Calculated properties

formula, system, theory, remark, result
clean Mo(110), "surface Mo atom (bonded to H and 10 Mo; level with the adsorbate-free surface's top heavy atom) beside reacted W(NtBu)2(NMe2)2 (split into C10H24N3W (on Mo) and C2H6N (on Mo)), surface coverage 0.65 nm⁻²", RPBE ΔSCF on r²SCAN+rVV10 geometries, "its lab check passed, but had no case like this; other products may be lower", "Mo 3d5/2 binding energy (referenced to the Fermi level, calibrated to one measured line) 227.69 eV; Mo 3d5/2 chemical shift referenced to the substrate's own Mo 3d5/2 line -0.21 eV"
clean Ir(111), "Mo atom (in Cl3Mo; bonded to 3 Cl, and to 3 Ir of the surface) of the adsorbed product of the step MoCl4* → MoCl3* + Cl* (earlier: MoCl5 dissociates at its bond to Cl), surface coverage 0.98 nm⁻²", PBEsol ΔSCF on r²SCAN+rVV10 geometries, "its lab check passed, but had no case like this; its calibration, in a metal, may not carry over; the product may have lower forms; less sure for a transition metal in a compound", "Mo 3d5/2 binding energy (referenced to the Fermi level, calibrated to one measured line) 228.57 eV"